Simulation summary

At the PBEsol+DMFT level, Co2 Ir1 Ni1 Ti8 (#139) shows a largest lasting moment of a d shell in the paramagnet of 0.285 μB, a largest instantaneous moment of a d shell of 1.647 μB and a mass enhancement of the quasiparticles of 1.310.
According to GGA-PBEsol, the (010) surface of Sn2SiGe2 (C2/m) (7.6 Å film) has a work function of 4.34 eV.
According to r2SCAN meta-GGA, Pt4In3Ga (Fmmm) (remark: doubtful: the cells may differ in a second way, such as a distortion that only some of them made, so their differences needn't come from the stated change) has a lattice constant a of 6.476 Å and a lattice constant b of 6.261 Å.
At the HSE06 hybrid DFT level, the As2 Ba1 Ca1 Cd1 (110) surface (#36) (8.6 Å film) shows a surface energy of 0.83 J/m².
According to MACE-MPA-0 (machine-learned potential), the (110) surface of Ba5Sr4Mg (P4/mmm) (9.2 Å film) has a surface energy of 0.28 J/m².
At the GGA-PBEsol level, CsCdBrCl2 (P4/mmm) (remark: doubtful: the cell and its end members may not have kept one structure) shows an energy of mixing from CsCdCl3 and CsCdBr3 in the Pm-3m structure of 5.660 meV/atom.
At the PET-OMAD-S (machine-learned potential) level, PtPd5 (P-6m2) shows an elastic constant C44 of 28.61 GPa, a Poisson's ratio (Hill average) of 0.411, a longitudinal speed of sound in a polycrystal of 4.370 km/s, a transverse speed of sound in a polycrystal of 1.699 km/s and an elastic Debye temperature of 234.3 K.
According to GGA-PBEsol, a Sn-for-Ti substitution (14-fold site) in In2 N1 Ti6 (#123) (8.33% Sn) has a density of states within about 0.4 eV of the Fermi level of 1.159 states/eV per atom.
According to GGA-PBEsol, Hf6In2S (Fm-3m) has a bulk modulus of 118 GPa.
At the GGA-PBEsol level, the (101̄0) surface of CrGe (chromium monogermanide) (#191) (14.3 Å film) shows a surface energy of 2.04 J/m².
At the DFT-LDA level, the Ti5 Zr1 (101̄0) surface (#189) (8.9 Å film) (remark: doubtful: it includes the strain energy of another functional's geometry) shows a surface energy of 2.24 J/m².
At the GGA-PBEsol level, the As1 Ba2 Ge1 Pt6 (112̄0) surface (#166) (6.7 Å film) shows a work function of 4.44 eV.
According to r2SCAN meta-GGA, a neutral Ir vacancy in Ba1 Ir2 (#212) (24-atom cell) (remark: doubtful: the cell's symmetry or starting geometry may have kept it from a lower structure) has a density of states within about 0.4 eV of the Fermi level of 0.679 states/eV per atom.
At the GGA-PBEsol level, the (0001) surface of Ag8Cu (R-3) (13.8 Å film) shows a density of states within about 0.2 eV of the Fermi level of 0.316 states/eV per atom.
At the r2SCAN meta-GGA level, Ni1 Pt1 Si2 (#11) shows a density of states within about 0.4 eV of the Fermi level of 0.296 states/eV per atom, a shear modulus (Hill average) of 85.47 GPa, a Young's modulus (Hill average) of 222.7 GPa, a Poisson's ratio (Hill average) of 0.303, a longitudinal speed of sound in a polycrystal of 5.638 km/s and a transverse speed of sound in a polycrystal of 2.998 km/s.
At the GGA-PBEsol level, Ba2 Ni1 Pt1 (#160) shows an energy of formation of -0.39 eV per atom.
At the HISS level, an O-for-F substitution in F6 Mo1 Sr1 (#148) (4.17% O) shows a net spin moment of the cell of 7 μB and a largest spin moment on one atom of 1.303 μB.
According to r2SCAN meta-GGA, a neutral Ir vacancy in Ir1 Rh9 Ti2 (#123) (48-atom cell) has a density of states within about 0.4 eV of the Fermi level of 0.871 states/eV per atom.
According to r2SCAN meta-GGA, a Pb-for-Ga substitution (site 2 of 2) in MnGa₂O₄ (manganese gallate) (#82) (1 in 10) has a lattice constant a of 4.642 Å, a lattice constant c of 8.906 Å, a mean distance from the doped site to its 4 nearest neighbours of 2.283 Å and a change in volume per atom of 1.624 %.
At the r2SCAN meta-GGA level, the Al1 Zn1 (110) surface (#123) (7.9 Å film) shows a work function of 4.58 eV.
At the DD-r2SCANH level, a neutral Al vacancy (site 1 of 2) in ScAl3N4 (Amm2) (64-atom cell) (remark: doubtful) shows a calculated widest gap near the Fermi level of 2.222 eV.
At the HSE06 hybrid DFT level, Au1 C2 Cu1 V4 (#187) shows a density of states within about 0.2 eV of the Fermi level of 0.529 states/eV per atom.
At the PET-OMat-S (machine-learned potential) level, TiV5S6 (P-31m) shows a shear modulus (Hill average) of 111.0 GPa, a Young's modulus (Hill average) of 268.0 GPa, a highest zone-centre vibration of the computed cell of 395.4 cm⁻¹, a Poisson's ratio (Hill average) of 0.207, a longitudinal speed of sound in a polycrystal of 7.720 km/s and a transverse speed of sound in a polycrystal of 4.690 km/s.
At the SevenNet-0 (machine-learned potential) level, InGaNAs (P3m1) shows a volume of 20.0 Å³ per atom.
At the HSE06 hybrid DFT level, the (110) surface of CsZnI3 (C2/m) (8.2 Å film) shows a surface energy of 0.06 J/m².
At the GGA-PBEsol level, the (001) surface of Ti5Se4 (I4/m) (5.1 Å film) shows a surface energy of 1.43 J/m².
At the HISS level, Ag1 Al3 Ni2 (#123) shows a calculated band gap of 0.00 eV.
At the WC level, KGaH2 (Cmcm) shows a calculated band gap of 1.14 eV.
At the optB86b-vdW level, Au1 Ga6 Ru5 (#71) shows a density of states within about 0.4 eV of the Fermi level of 0.497 states/eV per atom.
According to r2SCAN+rVV10, O6 Pd1 Pt1 Sr1 (#149) has an energy of formation of -1.07 eV per atom.
According to r2SCAN+D3(BJ), In2 Mg1 (#15) has a density of states within about 0.4 eV of the Fermi level of 0.376 states/eV per atom.
At the PET-OMAD-S (machine-learned potential) level, C2 In1 Sb1 V4 (#187) shows an elastic constant C44 of 70.05 GPa, a Poisson's ratio (Hill average) of 0.290, a longitudinal speed of sound in a polycrystal of 5.819 km/s, a transverse speed of sound in a polycrystal of 3.163 km/s and an elastic Debye temperature of 445.8 K.